Computed values

Within r2SCAN, monazite-type CaSO4 in P21/c is found to have a second-order elastic constant C11 of 148 GPa, a second-order elastic constant C12 of 43.0 GPa, a second-order elastic constant C13 of 55.0 GPa, a second-order elastic constant C22 of 139 GPa, a second-order elastic constant C23 of 51.8 GPa and a second-order elastic constant C33 of 111 GPa.
Ag2AuSn4 in #12 was studied in r2SCAN, where its second-order elastic constant C44 equals 20.4 GPa, its second-order elastic constant C55 equals 13.6 GPa, its second-order elastic constant C66 equals 17.2 GPa, its second-order elastic constant C15 equals -6.2 GPa, its second-order elastic constant C25 equals -5.4 GPa and its second-order elastic constant C35 equals -4.3 GPa.
Sc3GeN2 in #194 was studied in r2SCAN, where its second-order elastic constant C11 equals 298 GPa, its second-order elastic constant C12 equals 78.4 GPa, its second-order elastic constant C13 equals 76.0 GPa, its second-order elastic constant C33 equals 296 GPa and its second-order elastic constant C44 equals 107 GPa.
Within r2SCAN, Y3AuO6 in P-1 is found to have a second-order elastic constant C24 of -10.8 GPa, a second-order elastic constant C25 of -12.8 GPa, a second-order elastic constant C26 of 14.3 GPa, a second-order elastic constant C34 of -4.2 GPa, a second-order elastic constant C35 of -28.4 GPa and a second-order elastic constant C36 of -2.2 GPa.
Within r2SCAN+rVV10, C16H13N3 in #2 is found to have a second-order elastic constant C11 of 17.9 GPa, a second-order elastic constant C12 of 5.4 GPa, a second-order elastic constant C13 of 9.0 GPa, a second-order elastic constant C22 of 32.6 GPa, a second-order elastic constant C23 of 6.8 GPa and a second-order elastic constant C33 of 29.8 GPa.
Within r2SCAN+rVV10, Y2AgSb4 in P-4m2 is found to have a second-order elastic constant C11 of 113 GPa, a second-order elastic constant C12 of 62.5 GPa, a second-order elastic constant C13 of 52.5 GPa, a second-order elastic constant C33 of 83.7 GPa, a second-order elastic constant C44 of 30.3 GPa and a second-order elastic constant C66 of 48.7 GPa.
Pb3(IO3)2Cl4 in #15 was studied in r2SCAN, where its second-order elastic constant C46 equals -1.1 GPa.
Within r2SCAN+U, olivine manganese orthogermanate is found to have a second-order elastic constant C11 of 156 GPa, a second-order elastic constant C12 of 83.6 GPa, a second-order elastic constant C13 of 83.0 GPa, a second-order elastic constant C22 of 190 GPa, a second-order elastic constant C23 of 89.8 GPa and a second-order elastic constant C33 of 249 GPa.
Y4CPS2 in #10 was studied in r2SCAN, where its second-order elastic constant C11 equals 195 GPa, its second-order elastic constant C12 equals 49.2 GPa, its second-order elastic constant C13 equals 59.0 GPa, its second-order elastic constant C22 equals 195 GPa, its second-order elastic constant C23 equals 59.8 GPa and its second-order elastic constant C33 equals 174 GPa.
Rb2MnO4 in Pnma was studied in r2SCAN+U, where its second-order elastic constant C44 equals 12.3 GPa, its second-order elastic constant C55 equals 16.0 GPa and its second-order elastic constant C66 equals 15.0 GPa.
AgBiSnSe4 in #74 was studied in r2SCAN+rVV10, where its second-order elastic constant C44 equals 17.1 GPa, its second-order elastic constant C55 equals 22.0 GPa and its second-order elastic constant C66 equals 6.1 GPa.
Hf3RhZn2 in #123 was studied in r2SCAN, where its second-order elastic constant C11 equals 186 GPa, its second-order elastic constant C12 equals 131 GPa, its second-order elastic constant C13 equals 120 GPa, its second-order elastic constant C33 equals 176 GPa, its second-order elastic constant C44 equals 60.3 GPa and its second-order elastic constant C66 equals 78.0 GPa.